DFT results

Ni<sub>3</sub>SeO<sub>6</sub> (R3), on the lattice of Ni3TeO6 by PBEsol => theoretical band gap 0.0 eV
In<sub>4</sub>Te<sub>2</sub>SeS (Fmm2), +2% biaxial strain in the (010) plane by LDA => volume 28 Å³ per atom
Ta3C2Si (P63/mmc), -1.5% biaxial strain in the (0001) plane by r2SCAN+SOC => density of states within about 0.4 eV of the Fermi level 0.416 states/eV per atom
GaTe, sheet, +3% uniaxial strain in its plane, at right angles to a shortest lattice vector, other dimensions held by PBE+D3(BJ) => energy relative to the unstrained cell 5.746 meV/atom, uniaxial stress, positive in tension 1.673 N/m